{"formula": "monoclinic HfO2", "sg": "P21/c", "case": "defect pair of a substitutional Ba impurity at the Hf site and a substitutional C impurity at the O site (Ba_Hf–C_O), charge +1, spin 1/2, on the O site with 3 Hf at a mean 2.08 Å, about C1 symmetry, nucleus: Hf with 7 O at 2.03 to 2.24 Å and 1 C at 2.46 Å, 2.46 Å from the atom with the most spin", "xc": "DD-PBE0 on HSE06 geometries", "remark": "this charge is never the stable one", "spin density integrated over the atom's Voronoi cell [electrons]": 0.042}